r2SCAN run on platinum silicide (PtSi) in Pnma, MnP prototype, b < a < c setting, [001] tensile loading, other stresses relaxed to zero (remark: in r2SCAN the structure is unstable, or nearly so, even before it's strained) finished: distance between the Pt-Pt neighbours that the load stretches most (at 0% tensile strain) = 2.931 Å, distance between the Pt-Pt neighbours that the load stretches most (at 1% tensile strain) = 2.947 Å, distance between the Pt-Pt neighbours that the load stretches most (at 2.5% tensile strain) = 2.972 Å, distance between the Pt-Pt neighbours that the load stretches most (at 5% tensile strain) = 3.016 Å, distance between the Pt-Pt neighbours that the load stretches most (at 7.5% tensile strain) = 3.062 Å, distance between the Pt-Pt neighbours that the load stretches most (at 10% tensile strain) = 3.113 Å